Q: What does ωB97M-V//ωB97X-D3(BJ) give for the gas-phase reaction Al(CH3)3 + SiH3OSiOSiH3 → Al(Si(CH3)(OSiH3)2)(CH3)2 (second reactant: a molecular model of a twofold Si, which is a silylene; surface modeled: silica) (remark: not checked against measurements; the new group bends back onto the metal, which a surface may not allow)?
A: The reaction Gibbs energy Δ$_{r}$G at 300 °C and 1 bar is -16.7 kJ/mol and the reaction Gibbs energy Δ$_{r}$G at 400 °C and 1 bar is 1.2 kJ/mol.